Simulation summary

At the rev-vdW-DF2 level, Cp adsorbed on Al-terminated Al3Ta(110) shows a net Bader charge on the adsorbate of -0.76 e, a work function change on adsorption (one adsorbate per 1.4 nm²) of 0.03 eV and a highest harmonic wavenumber of the adsorbate of 3133 cm-1.